First-principles data

With HSE06, we obtain for RbNb3O8 (#11) a V/N of 15.7 Å^3/atom.

With r2SCAN, we obtain for Sn2GeO6 (#136) a V/N of 11.1 Å^3/atom.

With r2SCAN, we obtain for Cd3MoN4 (I-42m) a V/N of 15.2 Å^3/atom.

Calculations on KMg5InO7 (#10) with r2SCAN+rVV10 yield a V/N of 10.6 Å^3/atom.

Calculations on La3YRu6Os2 (#166) with r2SCAN yield a V/N of 18.7 Å^3/atom.

With r2SCAN, we obtain for LiHg2InS4 (#82) a V/N of 24.3 Å^3/atom.

Calculations on Sr11Mg24Sb24 (#148) with r2SCAN yield a V/N of 30.8 Å^3/atom.

With r2SCAN, we obtain for BaHg3ZnTe5 (#198) a V/N of 35.2 Å^3/atom.